First-principles data

double perovskite calcium orthotellurate was studied in derived from HSE06, and from the study of self-trapping (r2SCAN+rVV10, with the carrier's self-interaction removed), with any spin-orbit correction, where its calculated Eg (incl. any SOC shift) − small electron polaron level depth equals 3.02 eV.
Within r2SCAN, Zn2SiSe4(101) (space group I-42m) is found to have an ionization energy of 6.04 eV.
Within r2SCAN+rVV10, Sr3LaZnRuO8 (space group Amm2) is found to have a volume per atom of 13.7 A^3/atom.
As measured, MgS (Fm-3m) has a formation enthalpy of -79.4 kcal/mol (298 K). rock-salt magnesium sulfide was studied in PBEsol, where its formation enthalpy equals -1.49 eV per atom.